We ran DFT-r2SCAN on niobium(III) oxide (Nb$_{2}$O$_{3}$) (space group #15) and found that its mean Bader charge (Nb) is 1.91 e and its mean Bader charge (O) is -1.28 e.
We ran DFT-r2SCAN on YPd2Ga (space group Pnma) and found that its mean Bader charge (Y) is 1.76 e, its mean Bader charge (Pd) is -0.93 e and its mean Bader charge (Ga) is 0.09 e.
When LiTlRhF$_{6}$ (space group #35) is calculated with DFT-r2SCAN, the mean Bader charge (Li) is 0.93 e, the mean Bader charge (Tl) is 1.40 e, the mean Bader charge (Rh) is 1.71 e and the mean Bader charge (F) is -0.67 e.
When NaCaP3O9 (space group P-1) is calculated with DFT-r2SCAN, the mean Bader charge (Na) is 0.90 e, the mean Bader charge (Ca) is 1.69 e, the mean Bader charge (P) is 3.88 e and the mean Bader charge (O) is -1.58 e.
We ran DFT-r2SCAN on MgZrAs2 (space group R-3m) and found that its mean Bader charge (Mg) is 1.67 e, its mean Bader charge (Zr) is 1.83 e and its mean Bader charge (As) is -1.75 e.
When TlFeVSe3 (space group P21/m) is calculated with DFT-r2SCAN, the mean Bader charge (Tl) is 0.59 e, the mean Bader charge (Fe) is 0.79 e, the mean Bader charge (V) is 1.32 e and the mean Bader charge (Se) is -0.90 e.
We ran DFT-r2SCAN on Ba$_{2}$PdCuZn$_{6}$ (space group #225) and found that its mean Bader charge (Ba) is 1.17 e, its mean Bader charge (Pd) is -1.02 e, its mean Bader charge (Cu) is -0.59 e and its mean Bader charge (Zn) is -0.12 e.
We ran r²SCAN+rVV10 on ZnIn$_{2}$Cl$_{4}$ (space group #4) and found that its mean Bader charge (Zn) is 1.15 e, its mean Bader charge (In) is 0.81 e and its mean Bader charge (Cl) is -0.69 e.
When Ba$_{4}$CaMn$_{2}$O$_{9}$ (space group #150) is calculated with r²SCAN+U, the mean Bader charge (Ba) is 1.56 e, the mean Bader charge (Ca) is 1.51 e, the mean Bader charge (Mn) is 1.93 e and the mean Bader charge (O) is -1.29 e.
We ran r²SCAN+rVV10 on C$_{8}$H$_{17}$N$_{5}$O$_{2}$ (space group #2) and found that its mean Bader charge (C) is 0.70 e, its mean Bader charge (H) is 0.20 e, its mean Bader charge (O) is -1.21 e and its mean Bader charge (N) is -1.32 e.
We ran r²SCAN+rVV10 on Sr$_{3}$CaPo$_{4}$ (space group #65) and found that its mean Bader charge (Sr) is 1.45 e, its mean Bader charge (Ca) is 1.47 e and its mean Bader charge (Po) is -1.46 e.
When zinc chloride (ZnCl$_{2}$) (space group #137) is calculated with r²SCAN+rVV10, the mean Bader charge (Zn) is 1.18 e and the mean Bader charge (Cl) is -0.59 e.
We ran r²SCAN+U on Ce$_{6}$OsBr$_{10}$ (space group #2) and found that its mean Bader charge (Ce) is 1.63 e, its mean Bader charge (Os) is -2.48 e and its mean Bader charge (Br) is -0.73 e.
When MgHgBr2 (space group R-3m) is calculated with r²SCAN+rVV10, the mean Bader charge (Mg) is 1.71 e, the mean Bader charge (Hg) is 0.00 e and the mean Bader charge (Br) is -0.86 e.
We ran r²SCAN+rVV10 on C$_{28}$H$_{36}$S$_{2}$ (space group #2) and found that its mean Bader charge (C) is -0.02 e, its mean Bader charge (H) is 0.01 e and its mean Bader charge (S) is 0.22 e.
When SrPb$_{5}$Br$_{12}$ (space group #12) is calculated with r²SCAN+rVV10, the mean Bader charge (Sr) is 1.58 e, the mean Bader charge (Pb) is 1.20 e and the mean Bader charge (Br) is -0.63 e.
When RbMgCl3 (space group P63/mmc) is calculated with r²SCAN+rVV10, the mean Bader charge (Rb) is 0.89 e, the mean Bader charge (Mg) is 1.74 e and the mean Bader charge (Cl) is -0.88 e.
We ran DFT-r2SCAN on YScNiIr (space group #216) and found that its mean Bader charge (Y) is 1.60 e, its mean Bader charge (Sc) is 1.57 e, its mean Bader charge (Ni) is -0.96 e and its mean Bader charge (Ir) is -2.21 e.
We ran DFT-r2SCAN on Cs$_{2}$PaTe$_{3}$O$_{12}$ (space group #166) and found that its mean Bader charge (Cs) is 0.91 e, its mean Bader charge (Pa) is 3.00 e, its mean Bader charge (Te) is 3.32 e and its mean Bader charge (O) is -1.23 e.
We ran DFT-r2SCAN on Ca$_{3}$Zn$_{2}$In (space group #65) and found that its mean Bader charge (Ca) is 1.30 e, its mean Bader charge (Zn) is -1.24 e and its mean Bader charge (In) is -1.41 e.
When CsAlTiO$_{4}$ (space group #44) is calculated with DFT-r2SCAN, the mean Bader charge (Cs) is 0.88 e, the mean Bader charge (Al) is 2.57 e, the mean Bader charge (Ti) is 2.26 e and the mean Bader charge (O) is -1.43 e.
We ran r²SCAN+U on Cs$_{3}$NpCl$_{6}$ (space group #12) and found that its mean Bader charge (Cs) is 0.89 e, its mean Bader charge (Np) is 2.11 e and its mean Bader charge (Cl) is -0.79 e.
We ran r²SCAN+rVV10 on CeSbTe (space group #62) and found that its mean Bader charge (Ce) is 1.60 e, its mean Bader charge (Sb) is -0.52 e and its mean Bader charge (Te) is -1.08 e.
When Ni$_{5}$Pt$_{2}$Ga$_{2}$ (space group #12) is calculated with DFT-r2SCAN, the mean Bader charge (Ni) is 0.06 e, the mean Bader charge (Pt) is -0.77 e and the mean Bader charge (Ga) is 0.62 e.